First-principles data

[HSE] MnCu2O5 in C2/m: density of states within about 0.4 eV of the Fermi level = 0.239 states/eV per atom
[r²SCAN] In9GaSn2 intermetallic in P4/mmm, #123: density of states within about 0.4 eV of the Fermi level = 0.471 states/eV per atom
[MS-B86bl] Zr3TiPt4Pd8 intermetallic in I4/mmm, #139 (remark: doubtful: the average over energy may be far from the value at the Fermi level itself, and can even change the other way): density of states within about 0.4 eV of the Fermi level = 0.438 states/eV per atom
[TM] Mg3Ir2ZnSi2 in P3m1, neutral Ir vacancy (site 2 of 2), 32-atom cell (remark: doubtful): density of states within about 0.4 eV of the Fermi level = 0.190 states/eV per atom
[HISS] Ca2AgGa3Al4 intermetallic in P-4m2, #115, neutral interstitial Ca (Ca_i), supercell of 30 atoms: density of states within about 0.4 eV of the Fermi level = 0.212 states/eV per atom
[HSE] Pd2AuZn intermetallic in P4/mmm, #123, Hg incorporated on the Au sublattice (Hg_Au), site fraction 1/8: density of states within about 0.4 eV of the Fermi level = 0.204 states/eV per atom
[HSE] NbMn8Ru3 intermetallic in P3m1, #156, neutral Ru-on-Mn antisite (Ru_Mn) (site 2 of 4), supercell of 36 atoms: density of states within about 0.4 eV of the Fermi level = 0.732 states/eV per atom
[r²SCAN+rVV10] Ca2Ag4Al5 intermetallic in Fmmm, #69, Sn incorporated on the Al sublattice (Sn_Al) (site 3 of 3), site fraction 1/15: density of states within about 0.4 eV of the Fermi level = 0.296 states/eV per atom
[r²SCAN+SOC] LaYGeSe in R3m, #160: density of states within about 0.4 eV of the Fermi level = 0.259 states/eV per atom
[BEEF-vdW] vanadium silver gallium carbide V4AgGaC2 in P-6m2, #187: density of states within about 0.4 eV of the Fermi level = 0.638 states/eV per atom
[GGA-PBEsol] Ba2Y2SbAs in Cmcm, #63: density of states within about 0.4 eV of the Fermi level = 1.090 states/eV per atom, energy of mixing from BaYAs and BaYSb in the I4/mmm structure = 16.05 meV/atom
[r²SCAN] W4Mo5 intermetallic in I4/mmm, #139, vanadium incorporated on the W sublattice, 8.33% V-doped: density of states within about 0.4 eV of the Fermi level = 0.534 states/eV per atom
[r²SCAN] Rh3Pt5 in C2, neutral Rh vacancy (next to 8 Pt and 4 Rh), 32-atom cell: density of states within about 0.4 eV of the Fermi level = 1.457 states/eV per atom
[LDA] Mg2Zr3Pd3 in P63/mcm: density of states within about 0.4 eV of the Fermi level = 0.832 states/eV per atom
[HSE] Mg3Y2Cu in R-3m, Sc substituting for Y, 1 in 8: density of states within about 0.4 eV of the Fermi level = 0.681 states/eV per atom
[GGA-PBEsol] Ti2VCN2 in I4mm, #107, B incorporated on the C sublattice (B_C), site fraction 1/5: density of states within about 0.4 eV of the Fermi level = 0.465 states/eV per atom
[GGA-PBEsol] hafnium zirconium niobium nitride HfZrNb2N4 in C2/m, #12: density of states within about 0.4 eV of the Fermi level = 0.293 states/eV per atom, shear modulus (Hill average) = 166.2 GPa, Young's modulus (Hill average) = 419.9 GPa, Poisson's ratio (Hill average) = 0.263
[rSCAN] tantalum gallium carbide Ta2GaC in R3m, #160: density of states within about 0.4 eV of the Fermi level = 0.302 states/eV per atom
[HSE] Ga4AlAsSb4 in R3m, #160, Ge incorporated on the Ga sublattice (Ge_Ga) (site 4 of 4), 8.33% Ge-doped: density of states within about 0.4 eV of the Fermi level = 0.124 states/eV per atom
[r²SCAN+rVV10] Si6GeSn5 in Cm, #8: density of states within about 0.4 eV of the Fermi level = 0.096 states/eV per atom
[rMS-RPBEl] potassium niobium ruthenium oxide K2NbRuO6 in Fm-3m, #225, neutral K vacancy (V_K), supercell of 30 atoms: density of states within about 0.4 eV of the Fermi level = 0.458 states/eV per atom
[MS-PBEl] tin silicide Sn3Si4 in C2/m, #12, neutral Sn vacancy (V_Sn) (site 3 of 3), supercell of 42 atoms: density of states within about 0.4 eV of the Fermi level = 0.141 states/eV per atom
[HSE] Heusler TiPd2Al in Fm-3m: density of states within about 0.4 eV of the Fermi level = 0.569 states/eV per atom
[r²SCAN] TiAu9 in C2/m: density of states within about 0.4 eV of the Fermi level = 0.432 states/eV per atom